α-SnO (P4/nmm), interstitial H next to interstitial H, charge +2, atom: O with 1 H at 0.99 Å, 3 Sn at 2.21 to 2.72 Å and 1 O at 2.72 Å, 1.0 Å from the defect / r²SCAN ΔSCF (remark: such values missed their lab check) / core-level O 1s binding-energy shift (relative to the perfect crystal): 1.88 eV / initial-state part of the O 1s shift (relative to the perfect crystal): 1.26 eV / final-state (screening) part of the O 1s shift (relative to the perfect crystal): 0.62 eV